Computed values

1. monoclinic hafnium oxide (space group P21/c), As in an interstitial position, charge +3: HSE on-site spring constant k_min of arsenic in the most compliant direction 27.9 eV/Å², on-site force constant of As along the intermediate principal axis 35.1 eV/Å², on-site force constant of As along the stiffest direction 47.0 eV/Å²
2. ZB indium phosphide, As in an interstitial position, neutral, 1 unpaired electron: r²SCAN (remark: its structure depends on the supercell's size) on-site spring constant k_min of arsenic in the most compliant direction 10.0 eV/Å², on-site force constant of As along the intermediate principal axis 10.0 eV/Å², on-site force constant of As along the stiffest direction 11.1 eV/Å²